Simulation summary

At the harmonic transition-state theory on RPBE//rev-vdW-DF2 level, Si₃H₈* → SiH₃SiH₂* + SiH₃* on tetragonal MoSi₂(112) (Si-terminated) with 8.1 Cl/nm² preadsorbed (supercell area of 1.24 nm²) (remark: the layer has a lower arrangement that the search missed; the surface itself rearranges; the layer rearranges into a higher form than its reference, and a lower one may exist; may include a further rebuilding of the surface; DFT didn't follow the whole path) shows a log10 of the reaction probability per collision from the gas (300 °C, if the layer doesn't block it) of -42.9. According to HISS, a Mo-for-Si substitution (Mo_Si) in beta-silicon carbide (total spin moment of 1 μB in the +1 charge state and 2 μB in the 0 charge state) (remark: such values missed their lab check) has a relaxation energy (charge +1, from the geometry of charge 0) of 0.36 eV, a Huang Rhys factor (charge +1, from the geometry of charge 0) of 4.2, an effective phonon energy (charge +1, along the +1/0 configuration coordinate) of 80 meV, a relaxation energy (charge 0, from the geometry of charge +1) of 0.37 eV, a Huang Rhys factor (charge 0, from the geometry of charge +1) of 4.2 and an effective phonon energy (charge 0, along the +1/0 configuration coordinate) of 80 meV. At the harmonic transition-state theory on RPBE//rev-vdW-DF2 level, Ir(CH₂CHCH₂)₃* → Ir(CH₂CHCH₂)₂* + CH₂CHCH₂* on NH-precovered Ir(111) (5.6 NH/nm²) (supercell area of 1.61 nm²) (remark: the layer has a lower arrangement that the search missed; the search may have missed a lower arrangement of the layer; any barrier to entering the layer is left out; no saddle, and the path may rise further; may be too fast, as any rise to the separated fragments isn't counted) shows a log10 of the reaction probability per collision from the gas (300 °C, if the layer doesn't block it) of -20.2. At the r2SCAN ΔSCF on r2SCAN+rVV10 geometries level, a surface In atom (bonded to 4 O; 4.3 Å below the adsorbate-free surface's top heavy atom) beside the adsorbed product of the step O-H* + O-AlMe(OiPr)* → (O)2Al(OiPr)* + CH4 (earlier: AlMe2(OiPr) monomer binds at O-H and loses Me as CH4) on InGaZnO₄ (amorphous, 6.9 surface OH per nm²) (0.86 nm⁻² coverage) (remark: its lab check passed, but had no case like this; one small patch, and a learned potential made the glass; the surface is metastable, as it has a lower form; the product may have lower forms) shows a core-level In 3d5/2 binding-energy shift (relative to the substrate's own line) of -0.11 eV, an initial-state part of the In 3d5/2 shift (relative to the substrate's own line) of -0.15 eV and a final-state (screening) part of the In 3d5/2 shift (relative to the substrate's own line) of 0.04 eV. At the PBE0-D3(BJ)//ωB97X-D3(BJ) level, the gas-phase reaction MoO(CH₃O)Cl₃ + CH₃OH → MoO(CH₃O)₂Cl₂ + HCl (remark: the same calculation in ωB97M-V missed its lab check on transition metals' reaction enthalpies) shows a reaction enthalpy at 298 K of -24.9 kJ/mol. According to ωB97M-V/C-PCM//B3LYP-D4, Si–O bond breaking by HF₂⁻ in aqueous solution for Si(CH₂CH₂CF₃)(OH)₂–OSiH₃, a cluster model of a low-k dielectric film or silane monolayer (3 additional explicit water molecules, 1 M etchant, associative mechanism) (remark: this method missed its lab check; the change with temperature is unreliable) has a log10 of the Eyring rate per bond in s⁻¹ (80 °C, 1 mol/L of etchant) of 2.8. At the r2SCAN+rVV10 level, the ligand transfer F* + AlCl2(CH3) → Cl* + AlFCl(CH3), which hands Cl to a top Li atom (originally bonded to 5 F) on (100) surface of LiF (1.18 nm² supercell) shows a zero-point correction to the activation barrier (from the adsorbed state) of 0.02 eV, a zero-point correction to the transition-state energy (relative to the separated reactants) of 0.03 eV, a zero-point correction to the adsorption energy before reaction of 0.01 eV and a zero-point correction to the reaction energy (from the separated reactants to the separated products) of 0.00 eV. At the r2SCAN molecular dynamics level, the recoil ejection of Cl from the surface of hydroxylated monoclinic HfO2(001), with 7.6 bridging OH per nm², then modified (added HCl: 0.9 per nm²) (one trajectory with 6.365 eV imparted along the outward normal to the topmost atom, Cl, held to the surface by 1 Cl-Hf bond, 1.06 nm² surface cell at 0 K) shows a kinetic energy of the Cl along the normal (at 8.8 fs) of 5.89 eV, a kinetic energy of the Cl along the normal (at 17.8 fs) of 5.13 eV, a kinetic energy of the Cl along the normal (at 28.3 fs) of 4.39 eV, a kinetic energy of the Cl along the normal (at 38.8 fs) of 3.84 eV and a kinetic energy of the Cl along the normal (at 50.8 fs) of 3.37 eV. According to HSE06 on r2SCAN geometries, an O atom (bonded to 2 In and 2 Zn; 3.47 Å from the defect) at an O vacancy (charge 0; the missing O was bonded to 3 Zn; nearest metals Zn at 1.5 Å, Zn at 1.7 Å, Zn at 1.7 Å, Zn at 2.9 Å and Zn at 3.2 Å) in non-crystalline In-Zn oxide of metal composition In:Zn = 1:2 (remark: such values missed their lab check; a learned potential made the glass; the sign means little, as η is near 1) has a quadrupole coupling C_Q of ¹⁷O of -3.08 MHz. According to PBEsol ΔSCF on r2SCAN+rVV10 geometries, a C atom (bonded to 3 H and C) of intact adsorbed EtOH on AlN(0001), with three F for every four top Al atoms (coverage 1.00 per nm²) (remark: not checked against measurements; the slab has an unscreened polarization field; a bond of the surface opens) has a core-level C 1s binding-energy shift (relative to C bonded to 3 H and C in gaseous EtOH) of -0.07 eV. At the HSE06 on r2SCAN geometries level, an O atom (bonded to 4 In; 2.68 Å from the defect) at interstitial H (charge -1; as H on metal; nearest metals In at 1.8 Å, In at 1.9 Å, In at 3.0 Å, In at 3.1 Å and In at 3.1 Å) in non-crystalline In-Ga oxide of metal composition In:Ga = 3:1 (remark: such values missed their lab check; a learned potential made the glass; usually not the lowest form at this charge) shows a quadrupole coupling C_Q of ¹⁷O of 2.95 MHz. At the rev-vdW-DF2//r2SCAN+rVV10 level, Ti(NMe2)4 adsorbed on bare rutile SnO2(110) (coverage 0.78 per nm², reacted: split into TiC6H18N3 (on O and Sn) and C2H6N (on O), 1 Ti-N and 1 C-H bonds opened and 1 N-H bond formed) (remark: not checked against measurements; electrons probably enter the slab's conduction band, so it's sensitive to the cell and method; depends on the slab's thickness; other products may be lower) shows a reactive adsorption energy from the gas (negative if exothermic) of -3.60 eV. According to HSE06 ΔSCF, an added F atom (bonded to 2 Ga at 1.93 to 1.95 Å with an angle of 145°; 0.2 Å into the GaN from the interface at the Ga face (0001) of GaN) at an N vacancy with added F (charge 0; 0.2 Å into the GaN from the interface at the Ga face (0001) of GaN) in a stack of SiO₂/GaN (polar faces) (remark: atoms' shifts narrowly missed their lab check; one small model of the interface) has a core-level F 1s binding energy (from the valence band maximum of GaN, calibrated to one measured line) of 683.32 eV. At the harmonic transition-state theory on optB88-vdW//rev-vdW-DF2 level, the reaction Ru(C2H5)Cp(CO)2* → Ru(cyclo[CCHCHCHCH])(C2H5)(CO)2* + H* on Ru(10-15) (remark: the same calculation in rev-vdW-DF2 missed its lab check on barriers; an adsorbate's ring lies on the surface, and has nearly left its metal) shows a log10 of the backward rate constant in s⁻¹ (300 °C, per site at unit coverages) of -4.2. According to LAK on r2SCAN geometries, an O atom (bonded to 2 In and 1 Zn; to 2 In and 2 Zn without the defect; 2.88 Å from the defect) at an O vacancy (charge +2; the missing O was bonded to 3 In; nearest metals In at 2.0 Å, In at 2.3 Å, Zn at 3.3 Å, In at 3.3 Å and In at 3.6 Å) in non-crystalline In-Zn oxide of metal composition In:Zn = 2:1 (remark: such values missed their lab check; a learned potential made the glass; the structure isn't a minimum in HSE06; includes a lasting rearrangement of the glass) has a quadrupole coupling C_Q of ¹⁷O of 4.37 MHz. According to r2SCAN+rVV10, a gain peak (mostly the scissor of BH2 bonded to Si and Sn) in the infrared difference spectrum (after less before, reacting groups only, field normal to the surface, 20 cm-1 line width) of the step BH3(g) → BH2* + H* (at the two atoms of one dimer (bare Si and bare Sn)) on silicon (001) (clean, 2x1 reconstruction) (2.4 nm² surface cell) (remark: the product may have lower forms) has a harmonic wavenumber of 1063 cm-1.